Compound & System & Theory & Remark & Ionisation energy of the positively polarised face [eV] & E_vac − E_VBM at the negative polar surface [eV] & Electron affinity (positive polarization face) [eV] & χ (P⁻ surface) [eV] & Computed band gap (counting any surface states) [eV] \\
\hline
a free-standing (011) film of 8 cation layers cut from polar orthorhombic (Pca21) Hf0.5Zr0.5O2 & polar axis c, Hf and Zr in alternate planes, with 1 × (O replaced by NH) on each face per 37 Å² cell, faces named by its polarization as cut & r2SCAN+rVV10 & not checked against measurements; the film left that phase as it relaxed, and what it became depends on the search; sensitive to the arrangement of H; the k-mesh can miss a band edge & 5.39 & 5.41 & 1.65 & 1.68 & 3.74 \\